Computed values

Hf6Nb2CrIn3 (Cmmm) was studied in hybrid DFT (HSE06), where its E_f equals -0.07 eV/atom.
CaScAs (P4/nmm) was studied in DFT (r2SCAN), where its E_f equals -1.09 eV/atom.
Within DFT (LDA), CdHfN2 (R-3m) is found to have an E_f of -1.06 eV/atom.
ScYO2 (R-3m) was studied in RPA@r2SCAN (remark: doubtful: it includes the strain energy of another functional's geometry), where its E_f equals -3.05 eV/atom.
Within MACE-MPA-0+D3(BJ) (machine-learned potential), AgAuInAlS2Se2 (C2) is found to have an E_f of -0.50 eV/atom.
Within hybrid DFT (HSE06), SrLuCuS3 (Cmcm) is found to have an E_f of -1.87 eV/atom.
chalcopyrite BeSiAs2 (I-42d) was studied in DFT (LDA), where its E_f equals -0.21 eV/atom.
rock-salt mercury monoxide (Fm-3m) was studied in DFT (LDA) (remark: doubtful: it includes the strain energy of another functional's geometry), where its E_f equals -0.39 eV/atom. As measured, HgO (yellow, Pnma) has a formation enthalpy of -90.21 kJ/mol (298 K).
RbRaF6 (Pm-3) was studied in DFT-PBEsol, where its E_f equals -1.96 eV/atom.
Within DFT-PBEsol, WPt (Pmma) is found to have an E_f of -0.27 eV/atom.
Within DFT-PBEsol, ordered Ta0.5Nb0.5Mo (P4/mmm) is found to have an E_f of -0.16 eV/atom.
BaScZn4 (Pmmm) was studied in DFT (LDA), where its E_f equals -0.18 eV/atom.
Within PET-MAD-S 1.6+D3(BJ) (machine-learned potential), Cd3Zn3SeTe5 (P3m1) is found to have an E_f of -0.55 eV/atom.
Within PET-OMat-S (machine-learned potential), Nb2ZnC (P63/mmc) is found to have an E_f of -0.36 eV/atom.
Cs2CdSeS (Ima2) was studied in SCAN+rVV10, where its E_f equals -1.20 eV/atom.
Within PET-OMat-S (machine-learned potential), CaSr3S4 (P4/mmm) is found to have an E_f of -2.14 eV/atom.
SrIr2As2 (I4/mmm) was studied in vdW-DF3-opt2, where its E_f equals -0.57 eV/atom.
Within hybrid DFT (HSE06), Mg3Co2Ga (P4/mmm) (remark: doubtful: it relaxed to a cell whose proportions differ from the given one's by over 8%) is found to have an E_f of -0.06 eV/atom.
Within r2SCAN+rVV10, Hf2TiS6 (R-3) (remark: doubtful: it includes the strain energy of another functional's geometry) is found to have an E_f of -1.77 eV/atom.
HfNbSiN (R3m) was studied in hybrid DFT (HSE06), where its E_f equals -0.83 eV/atom.
Within DFT-PBEsol, RuCu8 (I4/mmm) is found to have an E_f of 0.14 eV/atom.
Within PET-OMAD-S (machine-learned potential), ordered GaAs0.25P0.75 (P-43m) is found to have an E_f of -0.38 eV/atom.
Nb8AlGaGe2 (P422) was studied in PET-MAD-S 1.6 (machine-learned potential), where its E_f equals -0.40 eV/atom.
TiZrIn (P63/mmc) was studied in DFT-PBEsol, where its E_f equals -0.26 eV/atom.
Within SevenNet-0 (machine-learned potential), CoBiTe (Pmn21) (remark: doubtful: it relaxed to a cell whose proportions differ from the given one's by over 8%) is found to have an E_f of -0.12 eV/atom.
Within SCAN+rVV10, LaY3O4F4 (I4mm) is found to have an E_f of -4.29 eV/atom.
Ti3Mo2Zn (P4/mmm) was studied in DFT (r2SCAN), where its E_f equals -0.14 eV/atom.
Cu2InAlSe4 (I-4) was studied in rSCAN, where its E_f equals -0.66 eV/atom.
Within PET-OMat-S (machine-learned potential), ordered Mg0.25Zn0.75Te (P-43m) is found to have an E_f of -0.57 eV/atom.
Within DFT (r2SCAN), Al5As3Sb2 (R3m) is found to have an E_f of -0.44 eV/atom.
Within r2SCAN+SOC, FrAg3S2 (P-3m1) is found to have an E_f of -0.53 eV/atom.
Mg2Mn3O8 (P63mc) was studied in BEEF-vdW, where its E_f equals -2.10 eV/atom.